{"formula": "MgHfZrPd (110) surface", "sg": "P4mm, no. 99", "case": "film thickness 11.5 Å", "xc": "r2SCAN", "E_vac − EF [eV]": 3.9}
{"formula": "Pd2In3", "sg": "P-3m1, no. 164", "case": "substitutional vanadium impurity at the In site (6-fold site), substitution level 1/18", "xc": "SevenNet-0 (machine-learned potential)", "energy of substitution [eV]": 1.4}
{"formula": "ScGeTe (100) surface", "sg": "P4/nmm, no. 129", "case": "film thickness 9.6 Å", "xc": "AM05", "E_vac − EF [eV]": 4.2}
{"formula": "ordered Cd0.4Hg0.4Zn0.2S (100) surface", "sg": "I-4m2, no. 119", "case": "film thickness 8.1 Å", "xc": "rev-vdW-DF2", "ionisation energy [eV]": 5.9}
{"formula": "Rb2TeO2F4", "case": "thin film exposing the (110) face, ~10 Å slab cut parallel to the {10-10} planes of the hexagonal parent structure", "xc": "LDA", "conduction band minimum below the vacuum level [eV]": 3.2}
{"formula": "Hf4CuP", "sg": "P4/mcc, no. 124", "case": "Ni_{Cu}, substitution level 1/4", "xc": "SOGGA", "remark": "doubtful: it includes the strain energy of another functional's geometry", "energy of substitution [eV]": -0.6}
{"formula": "La2PdNiCu (010) surface", "sg": "P2_1/m, no. 11", "case": "film thickness 6.2 Å", "xc": "HSEsol", "E_vac − EF [eV]": 3.1}
{"formula": "Hf3Rh4In", "sg": "R-3m, no. 166", "case": "Hf_{Rh}^0 (8-fold site), vs. pure elements, 32 atoms/cell", "xc": "AM05", "remark": "doubtful: it includes the strain energy of another functional's geometry", "energy of formation [eV]": 2.4}
{"formula": "RhAuGa3 (110) surface", "sg": "C2/m, no. 12", "case": "film thickness 13.1 Å", "xc": "optB88-vdW", "E_vac − EF [eV]": 4.7}
{"formula": "CuCNS", "sg": "P63mc", "case": "Ta substituting for Cu, 1 in 8", "xc": "PBE0", "remark": "doubtful: differences from other cells or methods may come from unequal k-meshes, smearings or other settings", "largest on-site spin moment [μB]": 0.565}
{"formula": "ordered Ta1.5Nb0.5O5", "sg": "P1, no. 1", "case": "V_{O}^0 (site 1 of 10), vs. pure elements, 28 atoms/cell", "xc": "PBEsol", "energy of formation [eV]": 6.4}
{"formula": "Ta2Mo3", "sg": "I4/mmm, no. 139", "case": "V_{Mo}^0 (14-fold site), Mo-rich limit, 25-atom supercell", "xc": "r2SCAN", "energy of formation [eV]": 4.1}
{"formula": "AgH3NBr (010) surface", "sg": "P2_1/m, no. 11", "case": "film thickness 11.8 Å", "xc": "rev-vdW-DF2", "conduction band minimum below the vacuum level [eV]": 3.0}
{"formula": "Li2IrSi3", "sg": "P6_3/mmc, no. 194", "case": "Si_{Li}^0, vs. pure elements, 36 atoms/cell", "xc": "PET-OMAD-S (machine-learned potential)", "energy of formation [eV]": 1.7}
{"formula": "ordered K0.5Rb1.5Al2As2O", "sg": "P1, no. 1", "xc": "PBEsol+D3(BJ)", "effective mass of electrons [m_e]": 0.21}
{"formula": "paolovite (Pd2Sn)", "case": "Pb_{Sn}, substitution level 1/8", "xc": "OFR2", "remark": "doubtful: it includes the strain energy of another functional's geometry", "energy of substitution [eV]": 0.9}